| Formula | Symmetry | Functional | ΔEf [eV per atom] |
|---|---|---|---|
| monoclinic Ga6AsP2Sb3 | C2/m | PBEsol | -0.03 |
| tetragonal CoRh4Ti5 intermetallic | P4/mmm | PET-OMat-S (machine-learned potential) | -0.65 |